Within Hartree-Fock, PbBi2Te2Se2 (P2/m) (remark: doubtful: it includes the strain energy of another functional's geometry) is found to have a PbBi2Te4–PbBi2Se4 mixing energy (R-3m endmembers as reference) of 26.76 meV atom⁻¹.